Simulation summary

BaTaNb2O6 [Cm] was studied in PBE, where its density of states N(E) averaged over approximately E_F ± 0.2 eV equals 0.373 states/eV per atom.

Within AM05, Mn2IrCo [C2/m] (at p = 7.5 GPa) (remark: not the ground state) is found to have a density of states N(E) averaged over approximately E_F ± 0.2 eV of 1.476 states/eV per atom, a mean carrier speed at the Fermi energy of 2.827 10⁵ m/s and a maximum local spin moment of 0.000 μ_B.

La2TiRuO6 [P4/mmm] was studied in r2SCAN+rVV10, where its density of states N(E) averaged over approximately E_F ± 0.2 eV equals 0.222 states/eV per atom.

Within r2SCAN, beta-thallium is found to have a density of states N(E) averaged over approximately E_F ± 0.2 eV of 0.458 states/eV per atom, a mean carrier speed at the Fermi energy of 12.58 10⁵ m/s, a direction-averaged Drude plasma frequency of 8.390 eV and a ⟨ρλ⟩ (orientational average) of 9.627 10⁻¹⁶ Ω m².

Ta2NbSi6 [C222] (+1% isotropic strain within the (001) plane) was studied in PBE, where its density of states N(E) averaged over approximately E_F ± 0.2 eV equals 0.339 states/eV per atom, its total energy per atom referenced to zero strain equals 3.482 meV/atom and its average in-plane normal stress (+ tensile, − compressive) equals 3.851 GPa.

Within PBEsol, TaTi2Al6 [C222] is found to have a density of states N(E) averaged over approximately E_F ± 0.2 eV of 1.072 states/eV per atom.

Pt6InBi [P4/mmm] was studied in LDA, where its density of states N(E) averaged over approximately E_F ± 0.2 eV equals 0.431 states/eV per atom.

TiWCo2 [P4/mmm] (on the lattice of TiWRu2) was studied in PBEsol, where its density of states N(E) averaged over approximately E_F ± 0.2 eV equals 0.978 states/eV per atom, its mean carrier speed at the Fermi energy equals 2.560 10⁵ m/s, its spin polarization P close to the Fermi level equals 15.15 % and its maximum local spin moment equals 0.630 μ_B.

Within rSCAN, Hf2Ta2NbC5 [R-3m] (-2% isotropic strain within the (0001) plane) is found to have a density of states N(E) averaged over approximately E_F ± 0.2 eV of 0.249 states/eV per atom.

ZnPb [Pmma] was studied in vdW-DF-cx, where its density of states N(E) averaged over approximately E_F ± 0.2 eV equals 0.422 states/eV per atom and its mean carrier speed at the Fermi energy equals 10.62 10⁵ m/s.

beta-zirconium [Im-3m] was studied in rev-vdW-DF2, where its density of states N(E) averaged over approximately E_F ± 0.2 eV equals 1.836 states/eV per atom and its mean carrier speed at the Fermi energy equals 4.022 10⁵ m/s.

Within LDA (VWN), NiSi2 [Fm-3m] (-1.6% uniaxial strain along [001]) is found to have a density of states N(E) averaged over approximately E_F ± 0.2 eV of 0.290 states/eV per atom and a mean carrier speed at the Fermi energy of 6.611 10⁵ m/s.

Within PBEsol+SOC, Sn2GeSi [Pmm2] (+0.75% biaxial strain in the (001) plane) is found to have a density of states N(E) averaged over approximately E_F ± 0.2 eV of 0.070 states/eV per atom.

Within revPBE, MgPtAgGa [F-43m] (at p = 2 GPa) is found to have a density of states N(E) averaged over approximately E_F ± 0.2 eV of 0.305 states/eV per atom and a mean carrier speed at the Fermi energy of 10.62 10⁵ m/s.

Within rSCAN, PtPd2Cd [C2/m] (+2.25% biaxial strain in the (100) plane) is found to have a density of states N(E) averaged over approximately E_F ± 0.2 eV of 0.779 states/eV per atom and a mean carrier speed at the Fermi energy of 3.465 10⁵ m/s.

NiCu2 [I4/mmm] was studied in PBEsol (remark: doubtful), where its density of states N(E) averaged over approximately E_F ± 0.2 eV equals 0.629 states/eV per atom.

PtCo2Si6 [Immm] was studied in r2SCAN, where its density of states N(E) averaged over approximately E_F ± 0.2 eV equals 0.247 states/eV per atom.

Within AM05, body-centered cubic niobium is found to have a density of states N(E) averaged over approximately E_F ± 0.2 eV of 1.520 states/eV per atom and a mean carrier speed at the Fermi energy of 5.582 10⁵ m/s.

TiMoGe2 [P-6m2] (+1.6% isotropic strain within the (0001) plane) was studied in PBE, where its density of states N(E) averaged over approximately E_F ± 0.2 eV equals 0.667 states/eV per atom, its mean carrier speed at the Fermi energy equals 3.439 10⁵ m/s, its total energy per atom referenced to zero strain equals 3.767 meV/atom and its average in-plane normal stress (+ tensile, − compressive) equals 2.061 GPa.

Within PBEsol, Sn3SiGe4 [Amm2] (-0.8% uniaxial strain parallel to [001]) is found to have a density of states N(E) averaged over approximately E_F ± 0.2 eV of 0.091 states/eV per atom.

Within SCAN, MnP-type iron arsenide (+3% isotropic strain within the (001) plane) (remark: doubtful) is found to have a density of states N(E) averaged over approximately E_F ± 0.2 eV of 0.088 states/eV per atom.

SRO (SrRuO3) [Imma] (+1.5% isotropic strain within the (001) plane) was studied in PBE, where its density of states N(E) averaged over approximately E_F ± 0.2 eV equals 0.394 states/eV per atom, its spin polarization P close to the Fermi level equals -55.17 %, its maximum local spin moment equals 1.065 μ_B, its total energy per atom referenced to zero strain equals 4.419 meV/atom and its average in-plane normal stress (+ tensile, − compressive) equals 3.721 GPa. When unstrained SrRuO3 (perovskite, Pnma) is measured, the ordered moment is 1.4 μB (for Ru, neutron diffraction).

Within PBE+D3(BJ), NbMoO4 [Cm] is found to have a density of states N(E) averaged over approximately E_F ± 0.2 eV of 0.346 states/eV per atom.

L12 Fe3Ni [Pm-3m] (-1% uniaxial strain along [001]) was studied in WC, where its density of states N(E) averaged over approximately E_F ± 0.2 eV equals 1.432 states/eV per atom, its mean carrier speed at the Fermi energy equals 2.555 10⁵ m/s, its spin polarization P close to the Fermi level equals 22.56 % and its maximum local spin moment equals 1.763 μ_B.

NaBi2 [Fd-3m] was studied in r2SCAN (remark: doubtful), where its density of states N(E) averaged over approximately E_F ± 0.2 eV equals 0.575 states/eV per atom.

AgNiCu2Al4 [Pmmm] was studied in PBE, where its density of states N(E) averaged over approximately E_F ± 0.2 eV equals 0.237 states/eV per atom.

Within PBE, InVC2 [P3m1] (+1% uniaxial strain parallel to [0001]) (remark: doubtful) is found to have a density of states N(E) averaged over approximately E_F ± 0.2 eV of 0.346 states/eV per atom.

Within LDA, TiAgAl2 [P4/mmm] (at 3 GPa) is found to have a density of states N(E) averaged over approximately E_F ± 0.2 eV of 0.469 states/eV per atom and a mean carrier speed at the Fermi energy of 4.664 10⁵ m/s.

Within PBE, PbZnTe2 [R-3m] is found to have a density of states N(E) averaged over approximately E_F ± 0.2 eV of 0.180 states/eV per atom and a mean carrier speed at the Fermi energy of 5.582 10⁵ m/s.

Within PBE, a 2D sheet of MoReS2Se2 is found to have a density of states N(E) averaged over approximately E_F ± 0.2 eV of 0.517 states/eV per atom.

Within r2SCAN+rVV10, Sb2CoNiO6 [P4mm] is found to have a density of states N(E) averaged over approximately E_F ± 0.2 eV of 0.281 states/eV per atom, a spin polarization P close to the Fermi level of 15.73 % and a maximum local spin moment of 1.227 μ_B.

In4P2NSb [R3m] was studied in r2SCAN, where its density of states N(E) averaged over approximately E_F ± 0.2 eV equals 0.088 states/eV per atom.